DFT results

hydroxylated bixbyite In2O3(111) surface with 3.4 bridging OH groups per nm², In atom (in CH4InO; bonded to O and C, and to 2 O of the surface) of the adsorbed product of the step O-InMe2* + H2O → O-InMe(OH)* + CH4 (earlier: InMe3 binds at O-H and loses Me as CH4), coverage 0.56 per nm²; r2SCAN ΔSCF on r2SCAN+rVV10 geometries (remark: its lab check passed, but had no case like this; the product may have lower forms); indium 3d5/2 core-electron binding energy shift (ΔCEBE) from the same level in the substrate: 1.00 eV; initial-state part of BE(In 3d5/2) − BE(substrate In 3d5/2): 0.56 eV; In 3d5/2 final-state shift vs. the substrate line: 0.44 eV